DFT results

## N dopant on the O site at the 180° (110) domain wall in orthorhombic Pca2_1 Hf0.5Zr0.5O2, with the tetragonal pattern reversed and the polar layers in register, cations ordered in planes that alternate along c, charge -1, defect at (0.25, 0.75, 0.25) of the non-polar parent's cell, 3-fold O site, one defect per 74 Å² of wall, wall moving with oxygen crossing the cation plane
HSE06 on r²SCAN+rVV10 geometries results
remark: not checked against measurements; depends on the cell's width; uncorrected for its images' field, which can attract the wall
energy barrier for the domain wall to step through the defect in the easier direction: 0.251 eV
energy barrier for the domain wall to step through the defect in the harder direction: 0.385 eV
highest overall energy barrier for domain-wall motion past the defect in the easier direction: 0.403 eV
overall barrier to wall passage through the defect, higher-barrier direction: 0.404 eV

## N dopant on the O site at the 180° (100) domain wall in orthorhombic Pca2_1 HfO2, DW type: tetragonal pattern conserved with no polar-layer offset, charge: -1, defect position in nonpolar parent cell: (0.25, 0.25, 0.25), site: 4-fold O, DW area per defect: 51 Å², DW motion: O stays in its cation tetrahedron
r²SCAN+rVV10 results
remark: not checked against measurements; the fixed cell favours places midway through a step; depends on the cell's width; uncorrected for its images' field, which can attract the wall
energy barrier for the domain wall to step through the defect in the easier direction: 0.349 eV
energy barrier for the domain wall to step through the defect in the harder direction: 0.361 eV
highest overall energy barrier for domain-wall motion past the defect in the easier direction: 0.411 eV
overall barrier to wall passage through the defect, higher-barrier direction: 0.454 eV

## O-bound H⁺ at the 180° DW on (010) in o-ZrO2 (Pca2_1), DW type: locally Pbca with tetragonal pattern inverted and no polar-layer offset, charge: +1, defect position in nonpolar parent cell: (0.25, 0.75, 0.25), site: 3-fold O, DW area per defect: 54 Å², DW motion: O through the cation plane
LDA on r²SCAN+rVV10 geometries results
remark: not checked against measurements; uncorrected for its images' field, which can attract the wall
energy barrier for the domain wall to step through the defect in the easier direction: 0.686 eV
energy barrier for the domain wall to step through the defect in the harder direction: 0.724 eV
highest overall energy barrier for domain-wall motion past the defect in the easier direction: 0.755 eV
overall barrier to wall passage through the defect, higher-barrier direction: 0.770 eV

## (Y_Hf, V_O) defect pair at the 180° domain wall parallel to (110) in the polar orthorhombic Pca2₁ phase of HfO2, with the tetragonal pattern reversed and the polar layers in register, charge +1, defect at (0, 0, 0) and (0.25, -0.25, 0.25) of the non-polar parent's cell, 3-fold O site, one defect per 73 Å² of wall, wall moving with oxygen crossing the cation plane
r²SCAN on r²SCAN+rVV10 geometries results
remark: not checked against measurements; depends on the cell's width; an upper bound; uncorrected for its images' field, which can attract the wall
energy barrier for the domain wall to step through the defect in the easier direction: 0.165 eV
energy barrier for the domain wall to step through the defect in the harder direction: 1.201 eV
highest overall energy barrier for domain-wall motion past the defect in the easier direction: 1.393 eV
overall barrier to wall passage through the defect, higher-barrier direction: 1.395 eV

## La dopant on the Hf site at the 180° (010) domain wall in orthorhombic Pca2_1 Hf0.5Zr0.5O2, with the tetragonal pattern kept and the polar layers in register, cations ordered in planes that alternate along c, at +1% biaxial strain across the polar axis, charge -1, defect at (0, 0, 0) of the non-polar parent's cell, one defect per 53 Å² of wall, wall moving with oxygen staying in its cation tetrahedron
LDA on r²SCAN+rVV10 geometries results
remark: not checked against measurements; uncorrected for its images' field, which can attract the wall
energy barrier for the domain wall to step through the defect in the easier direction: 0.013 eV
energy barrier for the domain wall to step through the defect in the harder direction: 0.354 eV
highest overall energy barrier for domain-wall motion past the defect in the easier direction: 0.331 eV
overall barrier to wall passage through the defect, higher-barrier direction: 0.486 eV

## Al dopant on the Hf site at the 180° (110) domain wall in orthorhombic Pca2_1 Hf0.5Zr0.5O2, with the tetragonal pattern reversed and the polar layers in register, cations ordered in planes that alternate along c, charge -1, defect at (0, 0, 0) of the non-polar parent's cell, one defect per 74 Å² of wall, wall moving with oxygen crossing the cation plane
PBEsol on r²SCAN+rVV10 geometries results
remark: not checked against measurements; depends on the cell's width; uncorrected for its images' field, which can attract the wall
energy barrier for the domain wall to step through the defect in the easier direction: 0.219 eV
energy barrier for the domain wall to step through the defect in the harder direction: 0.359 eV
highest overall energy barrier for domain-wall motion past the defect in the easier direction: 0.359 eV
overall barrier to wall passage through the defect, higher-barrier direction: 0.410 eV

## 180° domain wall on (11-20) in wurtzite-type AlN containing a N vacancy, armchair 180° wall, charge state +1, A = 107 Å² per defect, wall moved as a whole and held flat
HSE06 on r²SCAN+rVV10 geometries results
remark: not checked against measurements; uncorrected for its images' field, which can attract the wall
energy barrier for the domain wall to step through the defect in the easier direction: 1.813 eV
energy barrier for the domain wall to step through the defect in the harder direction: 1.814 eV
highest overall energy barrier for domain-wall motion past the defect in the easier direction: 2.236 eV
overall barrier to wall passage through the defect, higher-barrier direction: 2.264 eV

## Si_Al at the 180° (21-30) domain wall in wurtzite AlN, IDB* wall with kinks 2½ cells apart that move as it steps, under +4% biaxial strain transverse to the polar axis, one defect of charge +1 per 83 Å² of wall
LDA on r²SCAN+rVV10 geometries results
remark: not checked against measurements; uncorrected for its images' field, which can attract the wall
energy barrier for the domain wall to step through the defect in the easier direction: 1.112 eV
energy barrier for the domain wall to step through the defect in the harder direction: 1.114 eV
highest overall energy barrier for domain-wall motion past the defect in the easier direction: 1.174 eV
overall barrier to wall passage through the defect, higher-barrier direction: 1.221 eV

## Sr dopant on the Hf site at the 180° (010) domain wall in orthorhombic Pca2_1 HfO2, locally Pbca wall with tetragonal-mode reversal but no polar-layer shift, moving with O going through the metal plane, one q = -2 defect per 106 Å² of wall, located at (0, 0, 0) in the non-polar parent cell
LDA on r²SCAN+rVV10 geometries results
remark: not checked against measurements; uncorrected for its images' field, which can attract the wall
energy barrier for the domain wall to step through the defect in the easier direction: 1.517 eV
energy barrier for the domain wall to step through the defect in the harder direction: 1.631 eV
highest overall energy barrier for domain-wall motion past the defect in the easier direction: 1.678 eV
overall barrier to wall passage through the defect, higher-barrier direction: 1.774 eV

## Y_Al at the 180° (10-10) domain wall in wurtzite AlN, IDB* zigzag inversion boundary, net charge 0 on the defect, defect density on the wall 1 per 185 Å², wall moving as a whole flat front
PBEsol on r²SCAN+rVV10 geometries results
remark: not checked against measurements
energy barrier for the domain wall to step through the defect in the easier direction: 5.496 eV
energy barrier for the domain wall to step through the defect in the harder direction: 5.671 eV
highest overall energy barrier for domain-wall motion past the defect in the easier direction: 5.694 eV
overall barrier to wall passage through the defect, higher-barrier direction: 5.694 eV
domain-wall propagation barrier in the absence of the defect, at equal wall area: 5.594 eV

## scandium replacing aluminum paired with a vacancy of nitrogen at the 180-degree domain wall on (21-30) in wurtzite AlN, IDB* structure, kink-kink separation 2.5 cells, kink-mediated wall motion using the existing kinks, charge q = +1, defect at (0.333, 0.667, 0) + (0.333, 0.667, -0.5) in nonpolar-parent fractional coordinates, areal density 1/(82 Å²) on the wall
HSE06 on r²SCAN+rVV10 geometries results
remark: not checked against measurements; uncorrected for its images' field, which can attract the wall
energy barrier for the domain wall to step through the defect in the easier direction: 0.584 eV
energy barrier for the domain wall to step through the defect in the harder direction: 0.627 eV
highest overall energy barrier for domain-wall motion past the defect in the easier direction: 1.361 eV
overall barrier to wall passage through the defect, higher-barrier direction: 1.491 eV

## Y in place of Hf paired with a vacancy of O at the 180° domain wall on (010) in polar orthorhombic (Pca21) Hf0.5Zr0.5O2, with the tetragonal pattern reversed and the polar layers in register, which is locally Pbca, cations ordered in planes that alternate along c, charge +1, defect at (0, 0, 0) and (0.25, -0.25, -0.25) of the non-polar parent's cell, 3-fold O site, one defect per 53 Å² of wall, wall moving with oxygen crossing the cation plane
PBEsol on r²SCAN+rVV10 geometries results
remark: not checked against measurements; the defect partly reverses its neighbours; the defect changes its form as the wall passes; a layer can be half reversed, so the wall's places are only nominal; the defect's form is only metastable; a lower path may be missing; a well on the path isn't counted; an upper bound; uncorrected for its images' field, which can attract the wall
energy barrier for the domain wall to step through the defect in the easier direction: 1.143 eV
energy barrier for the domain wall to step through the defect in the harder direction: 1.193 eV
highest overall energy barrier for domain-wall motion past the defect in the easier direction: 1.235 eV
overall barrier to wall passage through the defect, higher-barrier direction: 1.334 eV